Simulation summary

Na3Ag3Sb2 in R-3m by DFT (r2SCAN) (remark: doubtful) => static dielectric constant κ 23.6